First-principles data

Pd_B in hexagonal BN was studied in HSE06, where its photoluminescence linewidth at 300 K for recombination of a valence-band hole with the defect in charge state -1 equals 0.54 eV.

Within HSE06, K on Si's site in 4H-SiC (P63mc) (on the 2a site with 4 C neighbours at a mean 1.88 Å) is found to have an emission linewidth at 300 K for electron capture by the 0 charge state of 0.45 eV.